{"compound": "La-Al compound LaAl", "space_group": "No. 63", "method": "r2SCAN meta-GGA", "superconducting temperature at other mu star (0.10) [K]": 0.00, "superconducting temperature at other mu star (0.16) [K]": 0.00}
{"compound": "Ag2HgGeTe4", "space_group": "No. 82", "system": "temperature: 300 K", "method": "r2SCAN+rVV10", "frequency below which heat is carried in 100 nm grains (50%) [cm-1]": 31, "frequency below which heat is carried in 100 nm grains (90%) [cm-1]": 81}
{"compound": "MgGaON", "space_group": "Pca21", "method": "r2SCAN meta-GGA", "strongest infrared line [cm-1]": 460, "strongest infrared line's intensity [km/mol]": 450, "total infrared intensity [km/mol]": 2804, "highest polar longitudinal frequency [cm-1]": 748}
{"compound": "silver palladium platinum sulfide Ag2PdPt3S8", "space_group": "No. 10", "method": "r2SCAN meta-GGA", "remark": "without LO-TO splitting", "top optical phonon [cm⁻¹]": 379}
{"compound": "LiGaMo2O8", "space_group": "P-1", "system": "holes", "method": "r2SCAN + SOC", "remark": "The holes are so heavy that they may hop rather than move in bands, which the calculation assumes", "Seebeck coefficient at 300 K (doping 1e+18 per cm³) [μV/K]": 763, "Seebeck coefficient at 300 K (doping 1e+19 per cm³) [μV/K]": 565, "Seebeck coefficient at 300 K (doping 1e+20 per cm³) [μV/K]": 366, "Seebeck coefficient at 300 K (doping 1e+21 per cm³) [μV/K]": 166}
{"compound": "Zn2Ge3O8", "space_group": "No. 12", "method": "r2SCAN meta-GGA", "electronic permittivity": 3.73, "ionic permittivity": 7.34, "refractive index": 1.93, "birefringence": 0.100, "reflectance below the gap": 0.101, "electronic polarisability [Å³ per formula unit]": 15.3}
{"compound": "Sr2CoO3Cl", "space_group": "No. 11", "method": "r2SCAN+U and HSE06", "static permittivity": 15.0}
{"compound": "Ba2Sr2BiSbO", "space_group": "No. 107", "method": "r2SCAN+rVV10", "vibrational free energy (50 K) [meV/atom]": 20, "vibrational free energy (100 K) [meV/atom]": 13, "vibrational free energy (200 K) [meV/atom]": -16, "vibrational free energy (298 K) [meV/atom]": -56, "vibrational free energy (600 K) [meV/atom]": -223, "vibrational free energy (1000 K) [meV/atom]": -504}